Task: estimate the RPBE at r2SCAN's lattice result for C on O's site next to Sc on Hf's site in monoclinic HfO2 (space group P21/c) (charge +3, at a 3-fold site of O, C1 symmetry).
Answer: average C–O bond length over 2 bonds to the defect C 1.347 Å